DFT results

Ca3FeN3 (Cmcm), (001) face, film thickness 7.4 Å / r²SCAN / maximum local spin moment: 2.388 μ_B
Ga6AlN7 (Cm), neutral gallium on the nitrogen site (site 2 of 7), 28-atom simulation cell / r2SCAN+D3(BJ)-ATM (remark: doubtful: the moment doesn't fit the electron count, so bands are partly filled on this k-mesh) / calculated widest DOS gap near the Fermi level EF: 0.862 eV / calculated E_LUMO − E_HOMO: 0.000 eV
Ti4MnSe8 (R-3m) / HSE / maximum local spin moment: 4.430 μ_B
Ni2Si (Fm-3m), (111) surface, 12.1 Å film / DFT-LDA / work function: 4.58 eV; vs measured: Ni2Si (Pnma): work function 4.79 eV (polycrystal)
Cu2Zn3 (Fdd2), neutral zinc vacancy defect (site 1 of 2), 30-atom simulation cell / r²SCAN (remark: doubtful) / DOS within ~0.4 eV of EF: 0.196 states/eV per atom
NiSiO3 (C2/c), (001) surface, 4.9 Å film / HSE (remark: doubtful: the cells may differ in a second way, such as a distortion that only some of them made, so their differences needn't come from the stated change) / surface energy γ: 1.19 J/m^2
BaSr4Ca (P4/mmm), (101) surface, 13.3 Å film / r2SCAN+SOC / calculated E_gap: 0.00 eV
Co3PdNi6 (P2_1/m) / GGA-PBEsol / DOS within ~0.4 eV of EF: 1.214 states/eV per atom / spin polarization P close to the Fermi level: -64.45 % / maximum local spin moment: 1.783 μ_B